Simulation summary

With r2SCAN, we obtain for iridium diffusion by exchange with a vacancy in CTi in #225 (substitutional on the Ti site, paired with V_Ti) (remark: not checked against measurements; activation energies built on it missed their lab check) a migration energy for three-dimensional diffusion of 6.63 eV and a highest saddle-point energy for solute jumps, relative to the most stable solute–vacancy pair of 6.63 eV.
Calculations on Ag replacing Si at the coincidence-lattice interface between Si-terminated CoSi$_2$(111) and Ta-terminated TaN(0001) in the WC structure (Γ = 1/0.86 atoms/nm², 7:12 interface supercell, twisted by 10.9°, TaN lattice strained -2.2% and -2.2%) with r2SCAN (remark: not checked against measurements; an idealized interface, with no sites tried inside the TaN) yield an E$_{seg}$,min (from a substitutional site in bulk CoSi$_2$, negative if bound) of -0.80 eV.
Calculations on the aqueous cleavage of the Si-O bond of Si(OSiH3)3-OH (a cluster model of SiO2) by OH⁻ with N(CH3)4⁺ (associative route in 1 M pre-associated etchant with 3 extra explicit solvent waters) with LC-ωPBE-D3(BJ)/SMD//B3LYP-D4 (remark: this method missed its lab check) yield a ΔG$_{RC}$ relative to isolated reactants (T = 25 °C) of -24.7 kJ mol⁻¹, a free energy of TS1 (Si–O formation with H transfer) relative to the isolated reactants at 25 °C of 43.2 kJ mol⁻¹, a ΔG(separated reactants → intermediate adduct) at 25 °C of -7.2 kJ mol⁻¹, a Gibbs free energy of TS2 (Si–O bond cleavage with H transfer) relative to the separated reactants at 25 °C of 41.5 kJ mol⁻¹ and a ΔG(separated reactants → product complex) at 25 °C of -24.9 kJ mol⁻¹.
Calculations on the bimolecular gas-phase exchange WH(O)2Cl + AlH3 → WH2(O)2 + AlH2Cl with transition-state theory with Eckart tunneling on r2SCAN-D4//ωB97X-D3(BJ) (remark: not checked against measurements; in ωB97M-V at 300 °C it's limited by collisions, so only an upper bound; overstated, as the saddle lies below the reactants; the pair may be trapped as a complex) yield a log₁₀ of the rate coefficient in cm³ molecule⁻¹ s⁻¹ at 100 °C in the high-pressure limit of -9.4, a log₁₀ of the rate coefficient in cm³ molecule⁻¹ s⁻¹ at 200 °C in the high-pressure limit of -9.4, a log₁₀ of the rate coefficient in cm³ molecule⁻¹ s⁻¹ at 300 °C in the high-pressure limit of -9.3 and a log₁₀ of the rate coefficient in cm³ molecule⁻¹ s⁻¹ at 400 °C in the high-pressure limit of -9.3.
With transition-state theory on r2SCAN+rVV10, we obtain for the reaction O-SnI3* + H2O → O-SnI2(OH)* + HI (co-reactant's ligand exchange; following O-H* + SnI4 → O-SnI3* + HI; the grafted Sn is bonded to one O of the surface) on α-cristobalite SiO2(101) with 4.9 single silanols per nm² (1.63 nm² cell) (remark: this method missed its lab check on barriers; the products lie above the transition state; the saddle may be that of another motion) a log10 k for the surface reaction of the adsorbed reactant (k in s⁻¹, 300 °C) of 2.6 and a log10 k for the surface reaction of the adsorbed reactant (k in s⁻¹, 400 °C) of 3.9.
Calculations on a tin atom occupying a lanthanum lattice site in A-type La$_2$O$_3$ (total magnetic moment 0 μB for q = -1 and 1 μB for q = -2, metastable configuration at q = -1) with r2SCAN (remark: one charge is never the lowest (negative U); one charge would lose its carrier to a band; from an extrapolated curve; such barriers missed their lab check, and real ones can be far lower) yield a classical e⁻ capture barrier (CCD curve crossing, q$_{initial}$ = -1) of 0.46 eV and a Marcus barrier for electron capture in charge state -1 of 0.39 eV.
Calculations on a single interstitial Fe atom in a-Si$_3$N$_4$ (total charge 0, sample mean over the set of cells) with r2SCAN (remark: a learned potential made the glass; the guest binds to a flaw of the glass in some cells; charge or spin leaves the guest in some cells; an electronic state is unsure) yield a Bader charge of Fe at the start of migration of 0.80 e, an initial-state total magnetic moment for migration of 3.5 μB, a shortest interatomic distance to Fe in the initial state of migration of 2.00 angstrom and an E$_{strain}$ of the glass (initial state of migration) of 2.70 eV.
With r2SCAN+rVV10, we obtain for a loss peak (mostly the Si-H stretch of SiH bonded to Ge and two Si) in the infrared difference spectrum (after less before, reacting groups only, field normal to the surface, 20 cm-1 line width) of the step SiHCl3(g) → SiHCl2* + Cl* (at two bonded surface atoms (bare Ge and bare Ge)) on Si(110) surface with all other sites capped by H (supercell cross-section 1.3 nm²) (remark: the product may have lower forms) a band position (harmonic approximation) of 2131 cm^-1.
Calculations on an antiparallel bilayer of GaSe-type InS in AbbA CbbC stacking (sites lettered from the bottom, anions in capitals) with HSE06 on r2SCAN+rVV10 geometries (remark: not checked against measurements) yield a theoretical E$_{gap}$ of 2.3 eV.
Calculations on the bimolecular oxidative-addition reaction between RhCl(PF3)(g) and H2S(g) producing RhH(SH)Cl(PF3)(g) with CCSD(T)//ωB97X-D3(BJ) (remark: the same calculation in ωB97M-V missed its lab check on activation energies; part of the path wasn't followed, so the barrier may be higher; its basis overbinds saddles with such heavy atoms, so the barrier is probably too low) yield a ΔH‡ (298 K, singlet, vs. separated reactants) of -117.0 kJ mol⁻¹.
With HISS, we obtain for N_O with an additional F near the a-SiO$_2$/a-InGaZnO$_4$ interface, model 2 (z = 3.5 Å into amorphous InGaZnO$_4$, with z = 0 at interface 1) (remark: one site in one model; includes a wider rearrangement of the stack; an unsure charge correction; the same calculation in HSE06 missed its lab check) an E$_t$ − E$_v$ (+6/+4), a-InGaZnO$_4$ of 1.05 eV.
With RPBE//rev-vdW-DF2, we obtain for the decomposition of surface-bound HCOOH to surface-bound CHOH and O on Mo(110) with 2.7 coadsorbed N(CH$_3$)$_2$ per nm² (cell cross-section 1.12 nm^2) (remark: the barrier may be too high, as the path starts above the reactants' lowest state) a barrier height from the adsorbed reactant to the transition state of 0.19 eV, a reverse barrier height, E$_b$,rev, from products at infinite separation on the surface of 1.53 eV and a change in transition-state energy from the clean surface, with both energies relative to the gas of 0.04 eV.